Computed values

When a S atom occupying an I lattice site (SI) in Cs2PtIBr3 [Amm2, no. 38] (1 in 4) is calculated with SevenNet-0 (machine-learned potential), the ΔE_sub is 1.3 eV.

We ran DFT-PBE on Si3GeO8 [C2, no. 5] and found that its average distance from Si to its 4 nearest neighbors is 1.629 angstrom and its average distance from Ge to its 4 nearest neighbors is 1.756 angstrom.

When MoReS4 [Cm, no. 8] is calculated with DFT-PBE (remark: doubtful: it includes the strain energy of another functional's geometry), the formation energy per atom is -0.6 eV/atom.

When Ti7CN6 [R-3m, no. 166] is calculated with DFT-PBEsol, the a is 2.983 angstrom and the cell parameter along the c axis is 51.11 angstrom.

We ran PET-MAD-S 1.6 (machine-learned potential) on Zn4Si3GeN8 [P1] and found that its cell volume per atom is 11 Å³ per atom.

We ran DFT-PBEsol on the (11-20) surface of NbP [P-6m2] (6.6 Å film) and found that its work function Φ is 4.1 eV.

We ran DFT-PBEsol on a Br atom occupying a Cl lattice site (BrCl) in a sheet of ZrNCl (1 in 8) and found that its a is 3.595 angstrom, its vertical distance between the top and bottom atoms is 6.372 angstrom, its average bond length at the dopant site (6 nearest neighbors) is 3.033 angstrom and its ΔA_atom/A_atom is 0.207 %.

We ran r2SCAN0 on a neutral vacancy on the Sb sublattice (VSb) in FeSbO4 [Cmmm, no. 65] (24-atom cell) (remark: doubtful) and found that its total spin magnetic moment of the cell is 0.250 μ_B and its maximum local spin moment is 3.908 μ_B.

When Hg substituting for Al (7-fold site) in EuGaAl2As [P3m1] (1 in 12) is calculated with DFT (r2SCAN) (remark: doubtful), the average DOS within approximately ±0.4 eV of the Fermi level is 0.600 states/eV per atom and the spin polarization near the Fermi level is 66.21 %.

When an isolated sheet of TiSnSe4 [C2/m, no. 12] (1 layer) is calculated with PBE+D3(BJ), the work function Φ is 5.7 eV.

We ran optB88-vdW on Si3CGe2 [Cm, no. 8] and found that its average DOS within approximately ±0.4 eV of the Fermi level is 0.124 states/eV per atom.

We ran DFT (LDA) on LiZn(001) surface [Fd-3m, no. 227] (8.9 Å film) and found that its average DOS within approximately ±0.2 eV of the Fermi level is 0.386 states/eV per atom.